Simulation summary

amorphous InGaZnO4 generated with a cooling rate of 3 K/ps, O atom (bonded to 3 Ga; 3.74 Å from the defect) at an O vacancy holding two H (charge 0; as two H on metals; the missing O was bonded to 1 In, 1 Ga and 2 Zn; nearest metals Ga at 1.9 Å, Zn at 2.2 Å, In at 2.4 Å, Zn at 2.5 Å and Ga at 3.5 Å) / HSE06 on r²SCAN geometries (remark: such values missed their lab check; a learned potential made the glass) / ¹⁷O quadrupole coupling constant (C_Q) 4.24 MHz